{"formula": "MoAl12", "sg": "Im-3", "xc": "r2SCAN meta-GGA", "density of states within about 0.4 eV of the Fermi level [states/eV per atom]": 0.314}
{"formula": "Sc2GeSe", "sg": "C2/c, no. 15", "xc": "r2SCAN meta-GGA", "density of states within about 0.4 eV of the Fermi level [states/eV per atom]": 0.183, "energy relative to the Pmmn order [meV/atom]": -10.74}